Q: What does DFT-PBEsol give for the point defect Va_Cu^× (site 5 of 5) in Cu14ZnIn (P4/mmm) (cell size N_atoms = 32)?
A: The density of electronic states g(E) within roughly 0.4 eV on either side of the Fermi level is 0.304 states/eV per atom.

Q: What does BLYP give for LaPtBi (P63mc)?
A: The density of electronic states g(E) within roughly 0.4 eV on either side of the Fermi level is 0.322 states/eV per atom.

Task: estimate the DFT-HSE06 result for the point defect Pt_Rh in HfRh4Zn2Al (P4/mmm) (sublattice concentration 1/16).
Answer: density of electronic states g(E) within roughly 0.4 eV on either side of the Fermi level 0.155 states/eV per atom

Q: What does DFT-r2SCAN give for the point defect S_B in ThRh2B2C (I4/mmm) (sublattice concentration 1/10)?
A: The density of electronic states g(E) within roughly 0.4 eV on either side of the Fermi level is 0.284 states/eV per atom.